BaGe2As2 (space group P42mc) / r2SCAN+rVV10 / modulus of rigidity (G): 33 GPa / tensile modulus: 81 GPa